## Y3ZrAl8 (space group R3m)
r²SCAN results
unscreened free-carrier plasma energy ħω_p: 2.84 eV
lowest of the three principal unscreened plasma energies: 2.37 eV
position of the lowest plasmon resonance: 15.02 eV
solar absorptance at zero transmittance: 42 %
luminous transmittance of a 10 nm thick film: 15 %
spectral extent of optical hyperbolicity: 0.00 eV

## GdSeAt (space group Pmmn)
r2SCAN+rVV10 results
largest spin magnetic moment in an atom-centered sphere: 6.99 μ_B

## Ca6Au2Ga (space group Fmmm)
r²SCAN results
partial DOS of Ca 3d states at E_F per eV and Ca atom: 0.43
partial DOS of Au 5d states at E_F per eV and Au atom: 0.043
partial DOS of Ga 4s states at E_F per eV and Ga atom: 0.039
partial DOS of Ga 4p states at E_F per eV and Ga atom: 0.49

## Ni2TeSe (space group Cm)
r²SCAN results
absorption cross section per unit volume of a small sphere in water from 400 to 700 nm: 37 μm²/μm³
absorption cross section per unit volume of a small sphere in water from 700 to 1350 nm: 4.8 μm²/μm³